At the DFT (r2SCAN) level, V5Se2S6 (space group C2/m) shows a mean electron mass of 2.60 m_e.